formula & system & theory & remark & nuclear quadrupole coupling constant C_Q of ⁶⁷Zn [MHz] \\
\hline
InGaZnO$_4$ (amorphous, low density, 5.24 g/cm³) & Zn atom (bonded to 4 O at 1.99 to 2.03 Å), pristine, quenched model 7 & r2SCAN with semicore states & such values missed their lab check; a learned potential made the glass & -20.0 \\